DFT results

hybrid DFT (HSE06) run on monoclinic ordered Cd0.2Zn0.8Se0.2Te0.8 (No. 8), Ag_Cd center, 1 of 5 replaced finished: substitutional energy = 1.81 eV
DFT-PBEsol run on TiCu2, film, in (10-10) orientation,, film thickness ~7 Å finished: unit-cell edge length a = 2.512 Å, length of lattice vector b = 4.195 Å, mean nearest-neighbour distance = 2.443 Å, thickness between the outermost atoms = 6.037 Å
DFT (r2SCAN) run on tetragonal YSc2Rh3 (No. 123) finished: unit-cell edge length a = 3.270 Å, cell parameter along the c axis = 9.904 Å
WC run on B2 NiMn (Pm-3m) finished: near-Fermi-level density of states (DOS, window half-width ≈ 0.4 eV) = 0.727 states/eV per atom, spin polarisation of the electronic states near the Fermi level = -47.27 %, max. atomic spin moment ms = 3.443 Bohr magnetons